Computed values

TiO(SeO4) (space group C2/c) by hybrid DFT (HSE06) => electronic permittivity 3.77, refractive index 1.94, birefringence 0.232, reflectance below the gap 0.102, electronic polarisability 10.5 Å³ per formula unit
GeSbF5 (space group P1) by hybrid DFT (HSE06) => electronic permittivity 2.73, refractive index 1.65, birefringence 0.089, reflectance below the gap 0.060, electronic polarisability 9.68 Å³ per formula unit
Dy2NiMnO6 (space group P21/c) by hybrid DFT (HSE06) => electronic permittivity 5.33, refractive index 2.31, birefringence 0.055, reflectance below the gap 0.156, electronic polarisability 15.2 Å³ per formula unit
In2SnO5 (space group Cmcm) by hybrid DFT (HSE06) => electronic permittivity 3.67, refractive index 1.91, birefringence 0.051, reflectance below the gap 0.098, electronic polarisability 12.7 Å³ per formula unit
ZnMnSe2 (space group #156) by r2SCAN and PBEsol+U => electronic permittivity 6.65, ionic permittivity 2.81, refractive index 2.58, birefringence 0.000, reflectance below the gap 0.195, electronic polarisability 14.9 Å³ per formula unit
BaMgH4 (space group Cmcm) by DFT (r2SCAN) (remark: has imaginary modes) => electronic permittivity 4.14, refractive index 2.03, birefringence 0.054, reflectance below the gap 0.116, electronic polarisability 9.88 Å³ per formula unit, highest polar longitudinal frequency 1488 cm-1
AgScTe2 (space group #160) by hybrid DFT (HSE06) => electronic permittivity 9.25, refractive index 3.04, birefringence 0.148, reflectance below the gap 0.255, electronic polarisability 20.1 Å³ per formula unit
Mg31ZnO32 (space group #221) by hybrid DFT (HSE06) => electronic permittivity 3.01, refractive index 1.74, birefringence 0.000, reflectance below the gap 0.072, electronic polarisability 57.1 Å³ per formula unit